Simulation summary

Crystal & Space group & System & Theory & Remark & Result \\
\hline
ordered Ag$_{3}$Si$_{0.5}$Ge$_{0.5}$Te$_{4}$ & Pm & - & PET-OMAD-S (machine-learned potential) & - & aggregate shear-wave velocity V$_{S}$ 1.252 km s⁻¹; θ$_{D}$^el 136.1 K \\
PdPtFe$_{5}$Mn & Amm2 & $\mathrm{Ag_{Pd}}$ center, 1 in 4 & r2SCAN+rVV10 & doubtful: it includes the strain energy of another functional's geometry & substitution energy 1.4 eV \\